Simulation summary

amorphous SiOCN (hydrogen content 11 at.%, cell composition Si40O40N18C10H14), reaction Si-N + HCl → Si-Cl + H-N of one molecule with one Si-N bond, at one 1.75 Å bond picked for a low product, with the attacked Si bonded to 2 O and 2 N, and the leaving N to 3 Si at angles of 125° and 126° to the bond by r2SCAN on r2SCAN+rVV10 geometries (remark: barely checked against measurements; the glass is a bond-switching model; probably about 0.2 eV too low, to judge by coupled cluster on molecules; the highest of 2 saddles) → transition-state energy (relative to the free gas and the empty glass) 0.66 eV, activation barrier (from the molecule's lowest state beside the bond) 0.91 eV
borosilicate glass with four B to 15 Si (modelled as Si30B8O72), reaction Si-O + HF → Si-F + H-O of one molecule with one Si-O bond, at one 1.63 Å bond picked for a low product, with the attacked Si bonded to 4 O, and the leaving O to 1 B and 1 Si at an angle of 137° to the bond by PBE0-D3(BJ) on r2SCAN+rVV10 geometries (remark: barely checked against measurements; the glass is a bond-switching model; probably about 0.2 eV too low, to judge by coupled cluster on molecules) → transition-state energy (relative to the free gas and the empty glass) 0.72 eV, activation barrier (from the molecule's lowest state beside the bond) 0.87 eV
clean (110) surface of tungsten, reaction [C2H3O2]* + Ta(NMe2)5 → NMe2* + [C2H3O2]Ta(NMe2)4* (Ta(NMe2)5 = pentakis(dimethylamido)tantalum) at a full inhibitor layer of acetic acid (bound by AcOH → C2H3O2* + ½ H2; 7.4 per nm²), less one molecule per cell,, 1.48 nm² cell by rev-vdW-DF2//r2SCAN+rVV10 (remark: not checked against measurements; from a constrained structure, not a true saddle) → transition-state energy (relative to the separated reactants) 7.82 eV, activation barrier (from the adsorbed state) 8.33 eV
a-TiO2 (4.1 OH/nm²), reaction [C2H5O]* + Ru(tmm)(CO)3 → [C2H5O]Ru(tmm)(CO)2* + CO (Ru(tmm)(CO)3 = tricarbonyl(trimethylenemethane)ruthenium) at a full inhibitor layer of ethanol (bound by EtOH + OH* → C2H5O* + H2O; 4.1 per nm²), 1.46 nm² cell by optB88-vdW//r2SCAN+rVV10 (remark: not checked against measurements; an unconfirmed saddle; one patch of a glass that a learned potential made) → transition-state energy (relative to the separated reactants) 0.77 eV, activation barrier (from the adsorbed state) 1.62 eV